DFT results

| Crystal | Space group | System | Theory | Remark | Net spin on all the N atoms [electrons] | Net spin on all the Si atoms [electrons] |
|---|---|---|---|---|---|---|
| beta-silicon nitride | P6$_{3}$/m | antisite silicon on the nitrogen sublattice neighboring antisite silicon on the nitrogen sublattice, S = 1/2 center of charge -1 and roughly C1 symmetry, on one N site coordinated by 3 Si at 1.73 Å on average and another by 3 Si at 1.73 Å on average | PBEsol on HSE06 geometries | this charge is never the stable one | 0.40 | 0.60 |